LAK run on MgZrIrIn (F-43m), +3% biaxial strain in the (001) plane, other dimensions held finished: energy relative to the unstrained cell = 26.68 meV/atom, mean in-plane stress, positive in tension = 7.202 GPa